Simulation summary

Formula; Symmetry; System; Theory; Remark; Result
substitutional fluorine impurity (F_O) in amorphous In-Ga-Zn-O of composition In:Ga:Zn = 4:1:1; -; O site with Zn–O = 2.02 Å and In–O = 2.16, 2.16, 2.39 Å before defect formation; r2SCAN; "a learned potential made the glass; not checked against measurements; one site in one model; in a larger cell the conduction band may take its electrons"; transition level below conduction band (+1/-1) -1.04 eV
bare Mo(110); -; "reaction MoCl5 → MoCl4* + Cl* at a full inhibitor layer of trimethylamine (bound by NMe3 → C3H8N* + ½ H2; 3.3 per nm²), less one molecule per cell,, 1.54 nm² cell, gas at 10 Pa"; transition-state theory on rev-vdW-DF2//r2SCAN+rVV10; "not checked against measurements; from a constrained structure, not a true saddle; other bonds change too; with estimated vibrations"; "log10 of the net rate per site in s⁻¹, ignoring competing reactions (250 °C) 4.1; log10 of the net rate per site in s⁻¹, ignoring competing reactions (400 °C) 4.1; log10 of the net rate per site in s⁻¹, ignoring competing reactions (550 °C) 4.0"
lanthanum-doped wurtzite GaN (8.33% of cation sites); -; (0001) epitaxial film, 0% biaxial strain, alloy modeled by one Ga44La4N48 SQS, polarization reversal of 48 formula units along the lowest path found without constraints; PBEsol; not checked against measurements; switching barrier 82.8 meV per formula unit
Sc2MgGa2; P4/mbm; r2SCAN structure; PBEsol + Boltzmann transport with a constant relaxation time; the same calculation in r2SCAN missed its lab check on Hall coefficients for a constant mean free path; "ordinary weak-field Hall coefficient at 295 K (negative if electron-like) (field along a) 2.82 ×10⁻¹⁰ m³/C; ordinary weak-field Hall coefficient at 295 K (negative if electron-like) (field along c) -0.879 ×10⁻¹⁰ m³/C; ordinary weak-field Hall coefficient at 295 K (negative if electron-like) (averaged over directions) 1.59 ×10⁻¹⁰ m³/C"
amorphous HfO2 with 6.7 OH/nm²; -; "tetrakis(dimethylamido)hafnium adsorbed on a full inhibitor layer of hexanethiol (bound by HexSH + OH* → C6H13S* + H2O; 4.2 per nm²), 1.19 nm² surface unit cell"; ωB97M-V//r2SCAN+rVV10; "not checked against measurements; one patch of a glass that a learned potential made"; molecular adsorption energy (negative if bound) -0.87 eV
reduced-density amorphous InGaZnO4 (ρ = 4.75 g cm⁻³); -; "Ga atom (bonded to 4 O; 3.23 Å from the defect) at an O vacancy holding two H (charge 0; as two H on metals; the missing O was bonded to 2 In, 1 Ga and 1 Zn; nearest metals In at 2.0 Å, Ga at 2.3 Å, In at 2.5 Å, Zn at 2.5 Å and Zn at 3.4 Å)"; r2SCAN; "such values missed their lab check; a learned potential made the glass"; "quadrupole coupling C_Q of ⁷¹Ga 21.2 MHz; field-gradient asymmetry η 0.66"
AlB2-type tantalum diboride; P6/mmm; monocrystalline with (11-20) top facet, current flow along [0001], zero surface specularity; r2SCAN + a Boltzmann size-effect model; "not checked against measurements; its bulk resistivity comes from a calculation that missed its lab check"; "square-wire resistivity at 295 K (5 nm wide) 22.6 μΩ cm; square-wire resistivity at 295 K (10 nm wide) 16.6 μΩ cm; square-wire resistivity at 295 K (20 nm wide) 13.7 μΩ cm"
the aqueous oxidation of the Si-Si bond of Si(SiH3)(OH)2-SiH3 (a cluster model of silicon) by peracetic acid; -; 3 further explicit waters, etchant at 1 mol/L, multistep oxidation; LC-ωPBE-D3(BJ)/SMD//B3LYP-D4; this method missed its lab check; "Gibbs energy of the reactant complex relative to the separated reactants (25 °C) 12.6 kJ/mol; Gibbs energy of the first transition state relative to the separated reactants (Si-O forms and 3 H transfers, 25 °C) 74.8 kJ/mol; Gibbs energy of the intermediate relative to the separated reactants (adduct, 25 °C) 51.5 kJ/mol; Gibbs energy of the second transition state relative to the separated reactants (2 Si-O bonds form, Si-Si breaks and O-O breaks, 25 °C) 94.9 kJ/mol; Gibbs energy of the product complex relative to the separated reactants (25 °C) -528.2 kJ/mol"
gas-phase dissociative electron attachment e⁻ + TeCl(OiPr) → Te(OiPr)⁻ + Cl; -; -; ωB97M-V//ωB97X-D3(BJ); not checked against measurements; thermochemical threshold energy at 0 K 0.85 eV
gas-phase reaction SiH3Me → SiH3 + Me; -; -; r2SCAN-D4//PBE0-D3(BJ); -; bond dissociation enthalpy at 298 K 341.8 kJ/mol
3C-SiC (F-43m) with P on 3.7% of the C sites (1.8×10²¹ cm⁻³); -; periodic array of neutral dopants, at the undoped r2SCAN lattice, no spin-orbit coupling; LAK on r2SCAN geometries; the same calculation in HSE06 missed its lab check; "Fermi level above the valence band edge 2.605 eV; optical effective mass of the electrons 0.389 m_e; unscreened plasma energy 2.52 eV"
the reaction Ir(EtCp)(cod)* → Ir(EtCp)* + cod* on Ir(111) precovered with 7.4 O per nm²; -; 1.61 nm² cell, cod: 1,5-cyclooctadiene; RPBE//rev-vdW-DF2; "includes a transfer of charge that depends on the cell, and is probably overstated; DFT didn't follow the whole path; the reactant is unbound in this method, so this means little"; activation barrier from the adsorbed reactant 2.01 eV
TiSi2 (titanium disilicide); Fddd; Ga on Si's site at the stacking fault on (001), 1/4[110] translation, with b the shortest axis and c the longest; r2SCAN; -; "Bader charge of Ga (on the site nearest the fault plane) -0.27 e; distance from Ga to its nearest atom (on the site nearest the fault plane) 2.568 Å; Bader charge of Ga (far from the fault) -0.28 e; distance from Ga to its nearest atom (far from the fault) 2.559 Å; relaxation volume (far from the fault) 3.4 Å³"
wurtzite indium nitride; P6_3mc; substitutional B impurity at the In site; r2SCAN; -; "unpaired electrons (charge +4) 0.0; unpaired electrons (charge +2) 0.0; unpaired electrons (charge +1) 1"
bare Cu(111); -; "reaction nPrCOOH → C4H7O2* + H* (by C-H scission; nPrCOOH = butanoic acid), 0.88 nm² cell, gas at 10 Pa"; transition-state theory on optB88-vdW//r2SCAN+rVV10; "r2SCAN+rVV10 missed its lab check on sticking probabilities; assumes that the H is carried off; with estimated vibrations"; "log10 of the net rate per site in s⁻¹, ignoring competing reactions (150 °C) -7.7; log10 of the net rate per site in s⁻¹, ignoring competing reactions (250 °C) -6.2; log10 of the net rate per site in s⁻¹, ignoring competing reactions (350 °C) -5.2; log10 of the net rate per site in s⁻¹, ignoring competing reactions (450 °C) -4.4"
generalized stacking fault at half of the 1/6[11-2] displacement on (111) in a random fcc Ag0.833Al0.167 alloy; -; no segregation; RPBE on r2SCAN geometries; not checked against measurements; generalized stacking fault energy 76.0 mJ/m²
Mo(OH)* dissociation to MoO* and H* on Mo/Si-terminated t-MoSi2(110); -; -; RPBE//rev-vdW-DF2; -; activation barrier from the adsorbed reactant 1.44 eV
amorphous In-Ga oxide (In:Ga = 1:2); -; "O atom (bonded to 2 In and 2 Ga; to 2 In and 1 Ga without the defect; 3.99 Å from the defect) at interstitial H (charge -1; as a hydroxyl; nearest metals Ga at 2.5 Å, In at 2.6 Å, Ga at 2.7 Å, In at 2.7 Å and In at 3.5 Å)"; HSE06 on r2SCAN geometries; "such values missed their lab check; a learned potential made the glass; metals trap two of the electrons, and in HSE06 such forms are almost never as stable as charge +1; includes a lasting rearrangement of the glass"; quadrupole coupling C_Q of ¹⁷O 2.67 MHz
low-cristobalite SiO2 (101) facet terminated by single silanols at 4.9/nm²; -; "C atom (in CHCl2HfO2; bonded to H and 2 O) of the adsorbed product of the step O-HfCl3* + HCOOH → O-HfCl2(O2CH)* + HCl (earlier: HfCl4 binds at O-H and loses Cl as HCl), adsorption density 0.61 nm⁻²"; HSE06 ΔSCF on r2SCAN+rVV10 geometries; "not checked against measurements; the product may have lower forms; less sure, as electrons probably drifted into a level that the hole pulls down"; core-level C 1s binding-energy shift (relative to C bonded to H and 2 O in gaseous HCOOH) -0.51 eV
Ir_3 on clean ZrN(100); -; unreacted with the surface; PBEsol; the same calculation in r2SCAN+rVV10 missed its lab check; energy of the heaped or upright form less the flat-lying form -0.07 eV
gas-phase reaction In(NEtMe)3 → In(NEtMe)2 + NEtMe; -; -; a collision-limit estimate on CCSD(T)//PBE0-D3(BJ); not checked against measurements; "log10 of an upper bound on the high-pressure rate constant in s⁻¹ (200 °C) -5.5; log10 of an upper bound on the high-pressure rate constant in s⁻¹ (300 °C) -1.0; log10 of an upper bound on the high-pressure rate constant in s⁻¹ (400 °C) 2.2"
Cu substituting for Ru at the Σ3 (111)[1-10] symmetric tilt grain boundary in CsCl-type RuAl; -; 1.62 solute atoms per nm²; PBEsol; "not checked against measurements; the solute's site lies off the boundary plane"; segregation energy from the same sort of site in bulk RuAl (negative if bound) (most stable site) 0.03 eV
polar orthorhombic Hf0.5Zr0.5O2 whose cation sites are 12.5% Gd and 6.25% Ge, with 3.12% of the O sites vacant to compensate; -; mechanically free, single Hf13Zr13Gd4Ge2O62 SQS, monodomain, long axis as 1, polarization as 3, sign of P taken from the fluorite reference; PBEsol; not checked against measurements; "piezoelectric constant e33 -0.60 C/m²; piezoelectric constant e31 -0.08 C/m²; piezoelectric constant e32 -0.67 C/m²; piezoelectric constant e15 0.31 C/m²; piezoelectric constant e24 0.95 C/m²"
TS1 for Hf-O cleavage of Hf(OH)3-OHf(OH)3 (HfO2 cluster model) by aqueous F⁻; -; "3 further explicit waters, etchant at 1 mol/L, a path on which the metal first binds the new group; at this point: Hf-F forms"; ωB97M-V/SMD//B3LYP-D4; -; "Hf-O Wiberg bond order (bond to the leaving group) 0.53; intrinsic atomic orbital charge on the central Hf 1.80 e; intrinsic atomic orbital charge on the leaving O -0.81 e; Hf-F Wiberg bond order (forming bond) 0.04"